Calculated properties

At the r2SCAN level, YTcO4Br [C2/m] shows a formation enthalpy of -2.22 eV per atom.